{"formula": "gas-phase reaction Fe(dmae)2 → Fe(dmae) + dmae", "case": "dmae: 2-dimethylaminoethoxo", "xc": "ωB97M-V//PBE0-D3(BJ)", "remark": "not checked against measurements; the functionals disagree widely; a ground state's spin is unsure", "BDE_298 [kJ mol⁻¹]": 469.4, "Gibbs free energy of reaction at 298 K and 1 bar [kJ mol⁻¹]": 406, "Gibbs free energy of reaction at 500 K and 1 bar [kJ mol⁻¹]": 360, "Gibbs free energy of reaction at 700 K and 1 bar [kJ mol⁻¹]": 315}
{"formula": "gas-phase reaction Hf(MeCp)Br3 → Hf(MeCp)Br2 + Br", "xc": "r2SCAN-D4//PBE0-D3(BJ)", "remark": "not checked against measurements", "BDE_298 [kJ mol⁻¹]": 417.5}
{"formula": "gas-phase reaction HfMe2 → HfMe + Me", "xc": "CCSD(T)//PBE0-D3(BJ)", "remark": "not checked against measurements; spin-orbit coupling is treated only roughly", "BDE_298 [kJ mol⁻¹]": 300.2}
{"formula": "gas-phase reaction Hf(NMe2)3(OH) → Hf(NMe2)3 + OH", "xc": "CCSD(T)//PBE0-D3(BJ)", "remark": "not checked against measurements", "BDE_298 [kJ mol⁻¹]": 557.6}
{"formula": "the gas-phase reaction SnMe3(O2CH) → SnMe3 + O2CH", "xc": "ωB97M-V//PBE0-D3(BJ)", "remark": "not checked against measurements", "BDE_298 [kJ mol⁻¹]": 418.1, "Gibbs free energy of reaction at 298 K and 1 bar [kJ mol⁻¹]": 367, "Gibbs free energy of reaction at 500 K and 1 bar [kJ mol⁻¹]": 331, "Gibbs free energy of reaction at 700 K and 1 bar [kJ mol⁻¹]": 295}
{"formula": "gas-phase reaction Ti(C5Me5)(OMe)3 → Ti(C5Me5)(OMe)2 + OMe", "xc": "ωB97M-V//PBE0-D3(BJ)", "remark": "not checked against measurements", "BDE_298 [kJ mol⁻¹]": 340.0, "Gibbs free energy of reaction at 298 K and 1 bar [kJ mol⁻¹]": 286, "Gibbs free energy of reaction at 500 K and 1 bar [kJ mol⁻¹]": 248, "Gibbs free energy of reaction at 700 K and 1 bar [kJ mol⁻¹]": 211}
{"formula": "gas-phase reaction Ge(Me-amd)2 → Ge(Me-amd) + Me-amd", "case": "Me-amd: N,N'-dimethylacetamidinato", "xc": "ωB97M-V//PBE0-D3(BJ)", "remark": "not checked against measurements", "BDE_298 [kJ mol⁻¹]": 295.8, "Gibbs free energy of reaction at 298 K and 1 bar [kJ mol⁻¹]": 237, "Gibbs free energy of reaction at 500 K and 1 bar [kJ mol⁻¹]": 193, "Gibbs free energy of reaction at 700 K and 1 bar [kJ mol⁻¹]": 149}
{"formula": "gas-phase reaction Ti(C5Me5)H3 → Ti(C5Me5)H2 + H", "xc": "PBE0-D3(BJ)", "remark": "not checked against measurements; a structure keeps a stray imaginary mode", "BDE_298 [kJ mol⁻¹]": 232.9, "ΔS of reaction at T = 298 K and p = 1 bar [J/(mol K)]": 157}
{"formula": "the gas-phase reaction InMe2(NHEt) → InMe2 + NHEt", "xc": "ωB97M-V//PBE0-D3(BJ)", "remark": "not checked against measurements", "BDE_298 [kJ mol⁻¹]": 290.6, "Gibbs free energy of reaction at 298 K and 1 bar [kJ mol⁻¹]": 239, "Gibbs free energy of reaction at 500 K and 1 bar [kJ mol⁻¹]": 201, "Gibbs free energy of reaction at 700 K and 1 bar [kJ mol⁻¹]": 164}
{"formula": "the gas-phase reaction Rh(iPr-amd)(CO)2 → Rh(iPr-amd)(CO) + CO", "case": "iPr-amd: N,N'-diisopropylacetamidinato", "xc": "ωB97M-V//PBE0-D3(BJ)", "remark": "not checked against measurements", "BDE_298 [kJ mol⁻¹]": 200.5, "Gibbs free energy of reaction at 298 K and 1 bar [kJ mol⁻¹]": 154, "Gibbs free energy of reaction at 500 K and 1 bar [kJ mol⁻¹]": 121, "Gibbs free energy of reaction at 700 K and 1 bar [kJ mol⁻¹]": 88}
{"formula": "gas-phase reaction In(dmae)3 → In(dmae)2 + dmae", "case": "dmae: 2-dimethylaminoethoxo", "xc": "ωB97M(2)//PBE0-D3(BJ)", "remark": "not checked against measurements", "BDE_298 [kJ mol⁻¹]": 351.2}
{"formula": "the gas-phase reaction GaPh3 → GaPh2 + Ph", "xc": "ωB97M-V//PBE0-D3(BJ)", "remark": "not checked against measurements", "BDE_298 [kJ mol⁻¹]": 373.1, "Gibbs free energy of reaction at 298 K and 1 bar [kJ mol⁻¹]": 311, "Gibbs free energy of reaction at 500 K and 1 bar [kJ mol⁻¹]": 267, "Gibbs free energy of reaction at 700 K and 1 bar [kJ mol⁻¹]": 223}